fluorite-type CoSi2 (space group Fm-3m), Ni substituting for Co, 1 in 8 by DFT (PBEsol) → substitutional energy 0.08 eV
Ga4TeSeS2 (space group P3m1), Br substituting for Te, 1 in 4 by PBE+D3(BJ) → substitutional energy -0.16 eV
famatinite-type Cu3AsSe4, point defect Zn_Cu (site 1 of 2), 1 in every 12 substituted by PW91 (remark: doubtful: it includes the strain energy of another functional's geometry) → substitutional energy -0.92 eV
trigonal SnGe (space group P3m1, no. 156), point defect Sb_Ge (site 1 of 3), 1 in every 12 substituted by LDA+SOC (remark: doubtful: it includes the strain energy of another functional's geometry) → substitutional energy 0.35 eV
hcp Ir, point defect Au_Ir, 1 in every 36 substituted by r2SCAN meta-GGA (remark: doubtful: it includes the strain energy of another functional's geometry) → substitutional energy 1.41 eV
Bi3SbTe6, point defect Sn_Bi (site 2 of 3) in a sheet, 1 in every 6 substituted by r2SCAN meta-GGA → substitutional energy 0.39 eV
rhombohedral CoAlO3 (space group R-3, no. 148), point defect In_Al, 1 in every 8 substituted by optB88-vdW (remark: doubtful: it includes the strain energy of another functional's geometry) → substitutional energy 5.08 eV
trigonal TaWMoP3 (space group P3m1, no. 156), point defect S_P (next to 3 Ta and 3 W), 1 in every 12 substituted by r2SCAN meta-GGA → substitutional energy 0.48 eV
rhombohedral LiBiF6 (space group R-3, no. 148), point defect Sn_Bi, 1 in every 4 substituted by DFT (PBEsol) (remark: doubtful: it includes the strain energy of another functional's geometry) → substitutional energy -0.45 eV
orthorhombic Ga2OSTe (space group Imm2, no. 44), point defect As_Te (site 2 of 2), 1 in every 6 substituted by PET-OMat-S (machine-learned potential) → substitutional energy 1.18 eV
GeSi5C5Sn (space group R3), P substituting for Si (site 2 of 3), 1 in 10 by PET-OMat-S (machine-learned potential) → substitutional energy 0.87 eV
cubic Ba2ZrTiO6 (space group Fm-3m, no. 225), point defect Nb_Ti, 1 in every 4 substituted by MACE-MPA-0+D3(BJ) (machine-learned potential) → substitutional energy 1.14 eV
cubic BaSrLiReO6 (space group F-43m, no. 216), point defect Tc_Re, 1 in every 4 substituted by DFT (PBE) (remark: doubtful) → substitutional energy 1.13 eV
rhombohedral Al2AsSb (space group R3m, no. 160), point defect Si_Al (next to 3 As and 1 Sb), 1 in every 14 substituted by PET-MAD-S 1.6 (machine-learned potential) → substitutional energy 1.47 eV
rhombohedral GaAlP2 (space group R3m, no. 160), point defect Ge_Al, 1 in every 7 substituted by PET-OMat-S (machine-learned potential) → substitutional energy 0.86 eV
monoclinic InGaAlN3 (space group Cm, no. 8), point defect Si_In (site 1 of 2), 1 in every 6 substituted by DFT (PBE) → substitutional energy -1.62 eV
rhombohedral Li2SnWO6 (space group R3, no. 146), point defect Hg_Li (site 1 of 2), 1 in every 8 substituted by r2SCAN meta-GGA → substitutional energy 5.88 eV
orthorhombic Sn2S3Se (space group Imm2, no. 44), point defect P_S (site 3 of 3), 1 in every 12 substituted by DFT-LDA (remark: doubtful: it includes the strain energy of another functional's geometry) → substitutional energy 2.40 eV
orthorhombic TaNb2C3 (space group Immm, no. 71), point defect Bi_Ta, +2% biaxial strain in the (001) plane (cubic {110}), 1 in 5 substituted by DFT (PBE) (remark: doubtful: it includes the strain energy of another functional's geometry) → substitutional energy 7.22 eV
PbSnPCl (space group R3m), S substituting for P, 1 in 7 by DFT (PBE) → substitutional energy -0.42 eV
orthorhombic TiTaAl4 (space group Amm2, no. 38), point defect Ga_Al (site 3 of 4), 1 in every 24 substituted by PET-OMat-S (machine-learned potential) → substitutional energy 0.15 eV
rhombohedral MgGeN2 (space group R-3m, no. 166), point defect O_N, 1 in every 14 substituted by DFT (PBEsol) → substitutional energy -1.43 eV
AlB2-type TaB2 (space group P6/mmm), Zr substituting for Ta, under +0.75% of biaxial strain in the (0001) plane, 1 in 8 by PET-MAD-S 1.6 (machine-learned potential) → substitutional energy -1.25 eV
BAs, point defect O_As in a sheet, 1 in every 16 substituted by r2SCAN meta-GGA (remark: doubtful: it includes the strain energy of another functional's geometry) → substitutional energy 0.13 eV
ZrO2 (space group P42/nmc), Nb substituting for Zr, 1 in 8 by DFT (PBEsol) → substitutional energy 3.34 eV
trigonal WMo2 (space group P-3m1, no. 164), point defect Cr_W, 1 in every 9 substituted by DFT (PBEsol) → substitutional energy 0.34 eV
tetragonal InGa2AlP4 (space group P-4m2, no. 115), point defect N_P (next to 2 Al and 2 Ga), 1 in every 16 substituted by MACE-MPA-0 (machine-learned potential) → substitutional energy 0.40 eV
MoAlB MAB phase (space group Cmcm, no. 63), point defect Pb_Al, 1 in every 10 substituted by MACE-MPA-0 (machine-learned potential) → substitutional energy 3.15 eV
BaCaAl8 (space group Cmmm), Cs substituting for Ba, 1 in 4 by WC (remark: doubtful: it includes the strain energy of another functional's geometry) → substitutional energy 1.86 eV
Ba2SnTiO6 (space group Fm-3m), Nb substituting for Ti, 1 in 4 by DFT (PBE) (remark: doubtful) → substitutional energy 1.80 eV
trigonal GaAl5N6 (space group P31m, no. 157), point defect Mg_Al (site 1 of 2), 1 in every 15 substituted by PET-OMat-S (machine-learned potential) → substitutional energy 2.54 eV
BaPbSn2O6 (space group I-42m), Ta substituting for Sn, 1 in 6 by DFT (PBE) (remark: doubtful) → substitutional energy -4.33 eV